Computed values

α-cristobalite SiO2(101) with 4.9 single silanols per nm², band of the symmetric N-C stretch of CH3 bonded to N (mixed with the rock of CH3 bonded to N; 2 modes per cell) at the reacting site before the step O-Hf(C5H5)(NMe2)2* → O-HfH(C5H5)(NMe2)* + MeN=CH2 (earlier: HfCp(NMe2)3 binds at O-H and loses NMe2 as HNMe2), 1.6 nm² cell by r2SCAN+rVV10 -> average length of the bonds undergoing the stretching vibration 1.458 Å, longitudinal Cartesian force constant between the bonded atoms 19.3 eV/Å², contrib. of named motion to band 52 %
clean Si(001)-2×1, band of the Ge-P stretch of PH2 bonded to Ge (one mode per cell) at the reacting site after the step PH3(g) → PH2* + H* (at the two atoms of one dimer (bare Ge and bare Ge)), 2.4 nm² cell by r2SCAN+rVV10 (remark: the product may have lower forms) -> average length of the bonds undergoing the stretching vibration 2.335 Å, longitudinal Cartesian force constant between the bonded atoms 8.5 eV/Å²